First-principles data

gaseous BMe2(CH2SiMe3) (name: dimethyl(trimethylsilylmethyl)borane) was studied in ωB97X-D3(BJ), where its B partial atomic charge (Hirshfeld) equals 0.18 e, its stockholder (Hirshfeld) charge on each methyl ligand equals -0.07 e and its Hirshfeld charge on the trimethylsilylmethyl ligand equals -0.04 e.
Within ωB97X-D3(BJ), gaseous BCpMe2 (name: (cyclopentadienyl)dimethylborane) is found to have a B partial atomic charge (Hirshfeld) of 0.19 e, a Hirshfeld fragment charge of Cp of -0.05 e and a stockholder (Hirshfeld) charge on each methyl ligand of -0.08 e.